According to PBEsol ΔSCF on r²SCAN+rVV10 geometries, a surface In atom (bonded to 5 O, and to Cl of the adsorbate; 0.8 Å below the adsorbate-free surface's top heavy atom; one of 2 alike) beside reacted SiHCl3 (split into Cl2HSi (on O) and Cl (on In)) on In2O3(111) (bixbyite, clean surface) (coverage 0.56 × 10¹⁴ cm⁻²) (remark: its lab check passed, but had no case like this; other products may be lower) has a core-level In 3d5/2 binding-energy shift (relative to the substrate's own line) of -0.01 eV.

According to r²SCAN ΔSCF on r²SCAN+rVV10 geometries, an In atom (in CH3In; bonded to C, and to 4 O of the surface) of the adsorbed product of the step O-H* + O-InMe2* → (O)2InMe* + CH4 (earlier: InMe3 binds at O-H and loses Me as CH4) on hydroxylated rutile SnO2(110) (OH_t 4.7 nm⁻², OH_br 4.7 nm⁻²) (coverage 0.78 × 10¹⁴ cm⁻²) (remark: not checked against measurements; the product may have lower forms) has a core-level In 3d5/2 binding-energy shift (relative to In bonded to 3 C in gaseous InMe3) of -0.16 eV, an initial-state part of the In 3d5/2 shift (relative to In bonded to 3 C in gaseous InMe3) of 0.95 eV and a final-state (screening) part of the In 3d5/2 shift (relative to In bonded to 3 C in gaseous InMe3) of -1.11 eV.

According to HSE06 ΔSCF on r²SCAN+rVV10 geometries, a surface In atom (bonded to 3 P, and to N of the adsorbate; 0.4 Å below the adsorbate-free surface's top heavy atom) beside the adsorbed product of the step Ti(NMe2)4 → Ti(NMe2)3* + NMe2* on bare InP(110) (coverage 0.68 per nm²) (remark: its lab check passed, but had no case like this; the product may have lower forms) has a core-level In 3d5/2 binding-energy shift (relative to the substrate's own line) of -0.01 eV.

At the PBEsol ΔSCF on r²SCAN+rVV10 geometries level, a surface In atom (bonded to 3 As, and to F of the adsorbate; 0.4 Å below the adsorbate-free surface's top heavy atom) beside the adsorbed product of the step WF6 → WF5* + F* on clean InAs(110) surface (coverage 0.64 × 10¹⁴ cm⁻²) (remark: its lab check passed, but had no case like this; the product may have lower forms) shows a core-level In 3d5/2 binding-energy shift (relative to the substrate's own line) of -0.08 eV.